Computed values

Q: What does HSE06 hybrid DFT give for ZrGe (001) (space group Pnma) (13.4 Å film)?
A: The N(E) within ~0.2 eV of EF is 0.400 states/eV per atom.

Task: estimate the rev-vdW-DF2 result for the (100) surface of LuCu2Si2 (space group I4/mmm) (7.7 Å film) (remark: doubtful).
Answer: N(E) within ~0.2 eV of EF 0.492 states/eV per atom

Q: What does GGA-PBEsol give for La6Al7 (10-11) (space group R-3m) (9.9 Å film)?
A: The N(E) within ~0.2 eV of EF is 0.944 states/eV per atom.

Q: What does GGA-PBEsol give for LaNiGeN (space group P4/nmm)?
A: The N(E) within ~0.2 eV of EF is 0.508 states/eV per atom, the Hill-averaged shear modulus GH is 62.52 GPa, the E_VRH is 163.1 GPa, the C11 is 189.4 GPa, the C12 is 101.4 GPa and the C13 is 104.5 GPa.